Task: estimate the r²SCAN result for MgZnO2 (Pmc21) with Ce on 6.25% of the Zn sites (1.3×10²¹ cm⁻³) (ordered alloy, periodic array of neutral dopants, at the undoped r2SCAN lattice, no spin-orbit coupling) (remark: not checked against measurements; dopant states pin the Fermi level, so the carrier count is an estimate).
Answer: band centre of the majority-spin Ce d states in the conduction band above the VBM 6.18 eV, lower band edge of the majority-channel Ce d resonance in the conduction band with respect to the VBM 6.03 eV, top of the spin-majority Ce d-derived band in the CB, measured from the VBM 6.52 eV, occupancy of the Ce d level in the conduction band, majority spin 0.0 % and Ce weight of the majority-spin Ce d level in the conduction band 50 %